{"compound": "AgZn2WO6", "space_group": "P21/c", "method": "DFT (r2SCAN)", "2p orbital population per O atom (occupied states)": 5.0, "band center ε_2p − E_VBM of occupied O states [eV]": -3.24}
{"compound": "WAc3O6Cl3", "space_group": "P63/m", "method": "DFT (r2SCAN)", "6d orbital population per Ac atom (occupied states)": 1.1, "band center ε_6d − E_VBM of occupied Ac states [eV]": -2.45, "5f orbital population per Ac atom (occupied states)": 0.4, "band center ε_5f − E_VBM of occupied Ac states [eV]": -1.86, "5d orbital population per W atom (occupied states)": 3.0, "band center ε_5d − E_VBM of occupied W states [eV]": -4.03}
{"compound": "TaKBr3Cl3", "space_group": "R3m", "method": "r2SCAN+rVV10", "3p orbital population per K atom (occupied states)": 6.0, "band center ε_3p − E_VBM of occupied K states [eV]": -12.51, "5d orbital population per Ta atom (occupied states)": 3.3, "4p orbital population per Br atom (occupied states)": 5.3, "band center ε_4p − E_VBM of occupied Br states [eV]": -1.62, "3p orbital population per Cl atom (occupied states)": 5.4}
{"compound": "Rh3EuC", "space_group": "Pm-3m", "method": "DFT (r2SCAN)", "2p orbital population per C atom (occupied states)": 3.1, "mean energy of the filled carbon 2p states measured from the Fermi level [eV]": -5.42}
{"compound": "Ca4YbO(BO3)3", "space_group": "Cm", "method": "DFT (r2SCAN)", "2p orbital population per O atom (occupied states)": 5.1, "band center ε_2p − E_VBM of occupied O states [eV]": -2.67}
{"compound": "C15b Ni5Zr", "method": "DFT (r2SCAN)", "4d orbital population per Zr atom (occupied states)": 3.3, "mean energy of the filled zirconium 4d states measured from the Fermi level [eV]": -2.78, "3d orbital population per Ni atom (occupied states)": 8.8, "mean energy of the filled nickel 3d states measured from the Fermi level [eV]": -2.05}
{"compound": "UTl3Cl7", "space_group": "P1", "method": "r2SCAN+U", "3p orbital population per Cl atom (occupied states)": 5.4, "band center ε_3p − E_VBM of occupied Cl states [eV]": -2.20}
{"compound": "Bi2BaO4", "space_group": "R-3m", "method": "r2SCAN+rVV10", "5p orbital population per Ba atom (occupied states)": 5.9, "band center ε_5p − E_VBM of occupied Ba states [eV]": -10.31, "6s orbital population per Bi atom (occupied states)": 1.7, "band center ε_6s − E_VBM of occupied Bi states [eV]": -8.34, "6p orbital population per Bi atom (occupied states)": 1.5, "band center ε_6p − E_VBM of occupied Bi states [eV]": -3.17}